[EAM (force field)] hcp iron: stiffness matrix element C44 = 29.84 GPa
[GGA-PBEsol] Ga₃NP₂ (P3m1): stiffness matrix element C44 = 50.07 GPa, Hill-averaged Poisson ratio = 0.275, Vickers hardness (empirical model) = 7.917 GPa, polycrystalline longitudinal elastic wave velocity vl = 6.046 km/s, vt (polycrystal) = 3.370 km/s, θD from elastic constants = 433.7 K
[PBE+D3(BJ)] Mg₃Ag₂Se₄ (P-43m): stiffness matrix element C44 = 2.19 GPa, Hill-averaged Poisson ratio = 0.458, polycrystalline longitudinal elastic wave velocity vl = 3.527 km/s, vt (polycrystal) = 0.977 km/s, θD from elastic constants = 112.6 K
[GGA-PBEsol] ZnPbPAs (P3m1): stiffness matrix element C44 = 14.50 GPa